[MS-PBEl] Cd3PbSe4 (Pmmm, No. 47): enthalpy of formation = -0.4 eV per atom
[HISS+SOC] NaAlHf2O6 (R3, No. 146): bulk modulus B = 174 GPa
[SevenNet-0 (machine-learned potential)] ZrV2B2 (I4/mmm, No. 139) (remark: without LO-TO splitting): highest optical phonon frequency at Γ = 700 1/cm
[TASK] BN (F-43m, No. 216), -1.5% strain along the [111] axis, no transverse cell relaxation: theoretical band gap Eg = 5.4 eV [experimental value: unstrained BN (zincblende, F-43m): band gap 6.4 eV (300 K)]
[GGA-PBEsol] Nb5Si (Cmmm, No. 65): density of states N(E) averaged over approximately EF ± 0.4 eV = 0.872 states/eV per atom
[GGA-PBEsol] Ti2PdAg (Fm-3m, No. 225), lattice parameters set to Sc2PdAg values (remark: without LO-TO splitting): highest optical phonon frequency at Γ = 151 1/cm
[HSE] Ga2PN (P4/mmm, No. 123): mean atomic volume = 13 Å3/atom
[MACE-MPA-0 (machine-learned potential)] Ni6Ge2Si (P-6): Hill-averaged shear modulus GH = 68.82 GPa, modulus of elasticity (Hill average) = 183.4 GPa, elastic tensor component C11 = 289.5 GPa, elastic tensor component C12 = 153.6 GPa, elastic tensor component C13 = 148.0 GPa, elastic tensor component C33 = 199.5 GPa